First-principles data

baddeleyite (zirconium oxide), substitutional iron on the zirconium site (Fe<sub>Zr</sub>), charge 0, spin 2, about C1 symmetry, nucleus: O with 1 Fe at 2.02 Å and 3 Zr at 2.19 to 2.54 Å, 2.02 Å from the atom with the most spin
functional: r2SCAN on HSE06 geometries
remark: the ground state is unsure
¹⁷O nuclear quadrupole coupling e²Qq/h: -4.02 MHz
spin density integrated over the atom's Voronoi cell: 0.031 electrons

amorphous InGaZnO4 of low density (4.75 g/cm³), O atom (bonded to 2 In and 1 Zn; 3.26 Å from the defect) at an O vacancy (charge 0; the missing O was bonded to 3 In; nearest metals In at 1.9 Å, In at 2.1 Å, In at 2.4 Å, Ga at 3.3 Å and Ga at 3.6 Å)
functional: LAK on r2SCAN geometries
remark: such values missed their lab check; a learned potential made the glass
¹⁷O quadrupole coupling constant (C_Q): 5.07 MHz

TaCl5 adsorbed on bare Cu2O(111), coverage 0.81 per nm², intact
functional: r2SCAN+rVV10
remark: distant slab atoms move, so it may depend on the cell's size; the surface is metastable, as it has a lower form
shortest bond length between an Cl atom of the adsorbate and an Cu atom of the surface: 2.17 Å
shortest bond length between an Ta atom of the adsorbate and an O atom of the surface: 1.92 Å
largest-magnitude change in Ta-Cl bond length on adsorption (signed): 0.349 Å

I-atom loss on electron ionization of gaseous CCl<sub>2</sub>I (products: CCl<sub>2</sub>⁺ + I + 2 e⁻)
functional: PBE0-D3(BJ)//ωB97X-D3(BJ)
remark: not checked against measurements
0 K thermochemical threshold energy: 10.84 eV